optB88-vdW//rev-vdW-DF2 gives the surface reaction MoOCl₄_ads → MoOCl₃_ads + Cl_ads on single-crystal Mo(321) (remark: the same calculation in rev-vdW-DF2 missed its lab check; it probably has a faster way to split; further bonds break past the saddle) an activation barrier from the adsorbed reactant of 0.08 eV and an energy of the transition state relative to the gas-phase reactant of -6.72 eV.
optB88-vdW//rev-vdW-DF2 gives the reaction Ru(CH3NC(CH3)NCH2)(Me-amd)* → Ru(Me-amd)* + CH3NC(CH3)NCH2* on Ru(10-11) (Me-amd: N,N'-dimethylacetamidinate) (remark: the same calculation in rev-vdW-DF2 missed its lab check; the barrier may be too low, as DFT didn't follow the whole path) an activation barrier from the adsorbed reactant of 1.09 eV.